Calculated properties

Q: What does r²SCAN give for hexagonal CaH2 (No. 189)?
A: The ΔEf is -0.67 eV/atom.
In the lab, CaH2 (orthorhombic, Pnma) shows a formation enthalpy of -188.7 kJ/mol, or -0.6519 eV/atom (298 K).

Q: What does r²SCAN+rVV10 give for monoclinic In10SnS14 (No. 6)?
A: The ΔEf is -0.72 eV/atom.

Q: What does the RPA on a second structure type (on r²SCAN's orbitals) give for zinc-blende LiI (type: rock salt)?
A: The relative energy of the rocksalt phase in the random-phase approximation is 12 meV/atom and the abs(E_RPA − E_RPA(rock salt)) is 12 meV/atom.

Q: What does r²SCAN give for TaOsB (Pmma)?
A: The compression modulus is 330 GPa.

Q: What does r²SCAN+rVV10 give for monoclinic BiSbF (No. 12)?
A: The V/N is 24.7 Å3/atom.

Task: estimate the r²SCAN result for triclinic KMoO2 (No. 2).
Answer: maximum on-site magnetic moment 1.25 Bohr magnetons and magnetization 0.00 T

Task: estimate the r²SCAN+rVV10 result for orthorhombic BiZn2Mn2GaTe4 (No. 31).
Answer: ρ 5.72 g/cc, E_hull (compound itself excluded from the hull) 57 meV/atom and cohesive energy (E_coh) 2.98 eV/atom

Q: What does r²SCAN+rVV10 give for the (101) surface plane of tetragonal PBr5 (No. 129)?
A: The γ_surf is 0.15 J m-2.

Q: What does r²SCAN+rVV10 give for TaPd2Se4 (Pnnm)?
A: The V/N is 21.5 Å3/atom.

Q: What does r²SCAN+DMFT on the frontier bands at 600 K, paramagnetic give for orthorhombic MoAsO4 (No. 33) (bands: r2scan, kelvin: 600)?
A: The frontier-band DMFT long-time local moment is 1 Bohr magnetons.

Task: estimate the r²SCAN+D4 result for trigonal TeS (No. 152).
Answer: ΔEf 0.05 eV/atom

Task: estimate the r²SCAN result for rhombohedral La3Hf4N3 (No. 146).
Answer: V/N 19.6 Å3/atom

Q: What does r²SCAN give for orthorhombic MnFeB (No. 46)?
A: The ρ is 7.12 g/cc, the E_hull (compound itself excluded from the hull) is 87 meV/atom, the cohesive energy (E_coh) is 4.92 eV/atom and the DOS at the Fermi level is 0.56 per eV per atom.

Q: What does GGA-PBEsol give for V3Co2Pd2Cu (P4/mmm)?
A: The V/N is 12.3 Å3/atom.

Task: estimate the r²SCAN result for tetragonal MgAg2GePo4 (No. 82).
Answer: total magnetic moment per atom 0.00 μB per atom

Task: estimate the r²SCAN+U result for monoclinic Lu3NiFe2O9 (No. 9).
Answer: V/N 11.9 Å3/atom

Task: estimate the r²SCAN result for orthorhombic Ca3Ag4Si3 (No. 38).
Answer: theoretical E_gap 0.00 eV

Task: estimate the r²SCAN result for the (11-2) surface plane of monoclinic MnFe3Al (No. 14).
Answer: γ_surf 2.16 J m-2

Task: estimate the r²SCAN result for orthorhombic Cs2KLi2I5 (No. 62).
Answer: total magnetic moment per atom 0.00 μB per atom

Q: What does r²SCAN give for orthorhombic Tl2WO6 (No. 61)?
A: The ρ is 9.58 g/cc and the cohesive energy (E_coh) is 4.68 eV/atom.

Task: estimate the r²SCAN result for CsCl-type RhIn (No. 221).
Answer: ΔEf -0.51 eV/atom

Task: estimate the r²SCAN result for CoVWN4 (P1).
Answer: V/N 14.0 Å3/atom

Task: estimate the r²SCAN+U result for orthorhombic Fe3O4 (No. 51) (remark: the magnetic order is undecided).
Answer: maximum on-site magnetic moment 3.91 Bohr magnetons, magnetization 0.60 T and energy change from FM to the most stable non-FM ordering -158 meV per magnetic atom
As measured, Fe3O4 (Fd-3m) has an ordered moment of 3.82 μB (single crystal, for Fe, 298 K, A (tetrahedral) site, 1.2% Ti, room temperature uncertain). As measured, Fe3O4 (magnetite, Fd-3m) has a saturation magnetisation of 0.603 T (298 K).

Task: estimate the r²SCAN result for monoclinic Pb2ScRuO6 (No. 12).
Answer: ΔEf -1.87 eV/atom